Calculations on ordered Nb3Se0.5S0.5 in Pm-3 with MS-PBEl (remark: doubtful: it includes the strain energy of another functional's geometry) yield an energy of mixing from Nb3S and Nb3Se in the Pm-3n structure of 5.852 meV/atom.